{"compound": "lanthanum trichloride", "space_group": "Pm-3m, No. 221", "method": "r2SCAN+rVV10", "density [g/cm³]": 3.97, "energy above competing phases [meV/atom]": 211, "cohesive energy [eV/atom]": 4.70, "experiment": "LaCl3 (P63/m): density = 3842 kg/m³ (298 K), cohesive energy = 4.84 eV per atom (heats of formation)"}